Simulation summary

At the DFT-r2SCAN level, a ZnBeS$_{2}$(110) slab in Pmc2$_{1}$, no. 26 shows an IP of 6.4 eV.